r²SCAN run on Ni3Ag [C2/m] finished: density = 9.571 g/cm³, mean distance to the nearest neighbour = 2.474 Å, mean distance from Ag to its 12 nearest neighbours = 2.669 Å
HSE06 run on La₂Pb₂S₃OCl₂ [Pm] finished: density = 4.687 g/cm³, mean distance to the nearest neighbour = 2.639 Å, lattice constant a = 6.972 Å, lattice constant b = 4.142 Å, lattice constant c = 11.03 Å, β of the conventional cell = 103.1 °
r²SCAN run on AlZr [P4/nmm] finished: density = 5.045 g/cm³, mean distance to the nearest neighbour = 2.834 Å, lattice constant a = 3.164 Å, lattice constant c = 7.773 Å, mean distance from the Al site to its 12 nearest neighbours = 2.944 Å; vs experiment: AlZr (Cmcm): density 5.02 g/cm³ (X-ray density, Guinier X-ray diffraction)
r²SCAN run on Cu₂InGaSe₄ [I4̄2m] finished: density = 5.632 g/cm³, mean distance to the nearest neighbour = 2.441 Å, lattice constant a = 5.709 Å, lattice constant c = 11.36 Å, mean distance from the Se site to its 4 nearest neighbours = 2.471 Å
r²SCAN run on Cu₆SnSb [Fm3̄m] finished: density = 9.060 g/cm³, mean distance to the nearest neighbour = 2.721 Å, lattice constant a = 7.696 Å, mean distance from the Cu site to its 12 nearest neighbours = 2.721 Å
r²SCAN run on Hf₂OS [P6₃/mmc] finished: density = 11.84 g/cm³, mean distance to the nearest neighbour = 2.403 Å, lattice constant a = 3.158 Å, lattice constant c = 13.15 Å, mean distance from the O site to its 6 nearest neighbours = 2.347 Å
r²SCAN run on PbZnSeTe [P3m1] finished: density = 6.057 g/cm³, mean distance to the nearest neighbour = 2.703 Å, lattice constant a = 4.216 Å, lattice constant c = 25.60 Å, mean distance from the Pb site to its 4 nearest neighbours = 3.097 Å
PBEsol run on Ru₂CoAl₃ [P4/mmm] finished: density = 7.511 g/cm³, mean distance to the nearest neighbour = 2.528 Å, lattice constant a = 2.933 Å, lattice constant c = 8.790 Å, mean distance from the Co site to its 8 nearest neighbours = 2.502 Å
r²SCAN run on LaAu₂AgGa₂ [P3̄m1] finished: density = 10.50 g/cm³, mean distance to the nearest neighbour = 2.758 Å, lattice constant a = 4.465 Å, lattice constant c = 7.143 Å, mean distance from the La site to its 14 nearest neighbours = 3.382 Å
r²SCAN run on ordered Cs₀.₇₅K₀.₂₅H [Cmmm] finished: density = 3.053 g/cm³, mean distance to the nearest neighbour = 3.050 Å, lattice constant a = 8.824 Å, lattice constant b = 12.44 Å, lattice constant c = 4.379 Å, mean distance from Cs to its 6 nearest neighbours = 3.148 Å
r²SCAN run on Fr₂NaBiH₂F₄ [I4/mmm] finished: density = 6.302 g/cm³, mean distance to the nearest neighbour = 2.466 Å, lattice constant a = 6.544 Å, lattice constant c = 9.303 Å, mean distance from the Na site to its 6 nearest neighbours = 2.374 Å
r²SCAN run on InAlTe₃ [R32] finished: density = 5.836 g/cm³, mean distance to the nearest neighbour = 2.837 Å, lattice constant a = 7.266 Å, lattice constant c = 19.59 Å, mean distance from the Te site to its 4 nearest neighbours = 2.904 Å
r2SCAN+rVV10 run on Sc₂Se₂Te [R3m] finished: density = 4.836 g/cm³, mean distance to the nearest neighbour = 2.736 Å, lattice constant a = 3.925 Å, lattice constant c = 28.99 Å, mean distance from the Sc site to its 6 nearest neighbours = 2.782 Å
r²SCAN run on VO₂(R), at 4.5 GPa finished: density = 4.805 g/cm³, mean distance to the nearest neighbour = 1.903 Å, mean distance from the V site to its 6 nearest neighbours = 1.905 Å; vs experiment: VO2 (C4 (rutile type), P42/mnm) at ambient pressure: density 4.65 g/cm³
r²SCAN run on Pb₂CaSbBr₂Cl [P4/mmm] finished: density = 5.355 g/cm³, mean distance to the nearest neighbour = 3.078 Å, lattice constant a = 6.155 Å, lattice constant c = 6.314 Å, mean distance from the Pb site to its 6 nearest neighbours = 3.104 Å
r²SCAN run on BaCdPH [P6₃mc] finished: density = 5.030 g/cm³, mean distance to the nearest neighbour = 2.290 Å, lattice constant a = 4.456 Å, lattice constant c = 10.82 Å, mean distance from the Cd site to its first shell of neighbours = 1.900 Å
r²SCAN run on Zr2AgAl3 [R-3m] finished: density = 5.758 g/cm³, mean distance to the nearest neighbour = 2.802 Å, lattice constant a = 5.370 Å, lattice constant c = 12.87 Å, mean distance from the Ag site to its 6 nearest neighbours = 2.646 Å
r²SCAN run on RuAuZn₂ [P4/mmm] finished: density = 12.47 g/cm³, mean distance to the nearest neighbour = 2.660 Å, lattice constant a = 4.114 Å, lattice constant c = 3.373 Å, mean distance from the Au site to its 12 nearest neighbours = 2.743 Å
r²SCAN run on ZnSnPAs [R3m] finished: density = 5.024 g/cm³, mean distance to the nearest neighbour = 2.463 Å, lattice constant a = 4.061 Å, lattice constant c = 20.13 Å, mean distance from the Zn site to its 4 nearest neighbours = 2.440 Å
r²SCAN run on ordered Mg₀.₂₅Zn₀.₇₅S [P4̄m2] finished: density = 3.563 g/cm³, mean distance to the nearest neighbour = 2.353 Å, lattice constant a = 3.854 Å, lattice constant c = 10.94 Å, mean distance from the Zn site to its 4 nearest neighbours = 2.342 Å
r²SCAN run on Ag₅InSb [P4/mmm] finished: density = 9.002 g/cm³, mean distance to the nearest neighbour = 2.879 Å, lattice constant a = 4.290 Å, lattice constant c = 7.778 Å, mean distance from the Ag site to its first shell of neighbours = 2.960 Å
r²SCAN run on ordered W₀.₅Mo₀.₅Pt [Pmmm] finished: density = 18.28 g/cm³, mean distance to the nearest neighbour = 2.711 Å, lattice constant a = 2.712 Å, lattice constant b = 4.136 Å, lattice constant c = 5.426 Å, mean distance from the Pt site to its 12 nearest neighbours = 2.784 Å
r²SCAN run on Ta₂WZrC₄ [Cmmm] finished: density = 12.59 g/cm³, mean distance to the nearest neighbour = 2.220 Å, lattice constant a = 6.347 Å, lattice constant b = 8.970 Å, lattice constant c = 3.174 Å, mean distance from the Zr site to its 6 nearest neighbours = 2.291 Å
r²SCAN run on Nb7Cu [P4/mmm] finished: density = 8.542 g/cm³, mean distance to the nearest neighbour = 2.822 Å, lattice constant a = 6.430 Å, lattice constant c = 3.356 Å, mean distance from the Cu site to its 14 nearest neighbours = 3.008 Å
r²SCAN run on SrCa₃Rh₄Sn₄ [I4mm] finished: density = 6.334 g/cm³, mean distance to the nearest neighbour = 2.829 Å, lattice constant a = 6.321 Å, lattice constant c = 14.36 Å, mean distance from Sr to its 8 nearest neighbours = 3.268 Å, mean distance from Ca to its 8 nearest neighbours = 3.182 Å
r²SCAN run on Co₂AgSi₂ [P4/mbm] finished: density = 7.850 g/cm³, mean distance to the nearest neighbour = 2.398 Å, lattice constant a = 6.755 Å, lattice constant c = 2.613 Å, mean distance from the Ag site to its 14 nearest neighbours = 2.773 Å
PBEsol run on MnAu7 [I4/mmm] finished: density = 17.75 g/cm³, mean distance to the nearest neighbour = 2.868 Å, lattice constant a = 5.768 Å, lattice constant c = 8.065 Å, mean distance from the Au site to its 12 nearest neighbours = 2.873 Å
r²SCAN run on ordered Mg₀.₅Cd₀.₅O [I4̄2d] finished: density = 5.061 g/cm³, mean distance to the nearest neighbour = 2.028 Å, lattice constant a = 4.856 Å, lattice constant c = 9.389 Å, mean distance from the O site to its 4 nearest neighbours = 2.086 Å
r2SCAN+D3(BJ) run on ZrSn₃Se₈ [R3̄m] finished: density = 5.609 g/cm³, mean distance to the nearest neighbour = 2.707 Å, lattice constant a = 7.648 Å, lattice constant c = 18.92 Å, mean distance from Sn to its 6 nearest neighbours = 2.713 Å, mean distance from Zr to its 6 nearest neighbours = 2.712 Å
r²SCAN run on RbCl₂ [I4/mmm] finished: density = 2.453 g/cm³, mean distance to the nearest neighbour = 2.727 Å, lattice constant a = 4.525 Å, lattice constant c = 20.68 Å, mean distance from the Rb site to its 9 nearest neighbours = 3.524 Å
r²SCAN run on PdNiIn [P4/nmm] finished: density = 9.758 g/cm³, mean distance to the nearest neighbour = 2.659 Å, lattice constant a = 3.862 Å, lattice constant c = 6.389 Å, mean distance from the In site to its 9 nearest neighbours = 2.690 Å
r2SCAN+D3(BJ) run on ZrTe2 [R-3m] finished: density = 6.141 g/cm³, mean distance to the nearest neighbour = 2.901 Å, lattice constant a = 3.976 Å, lattice constant c = 61.57 Å, mean distance from the Te site to its 3 nearest neighbours = 2.902 Å; vs experiment: ZrTe2 (P-3m1): density 6.38 g/cm³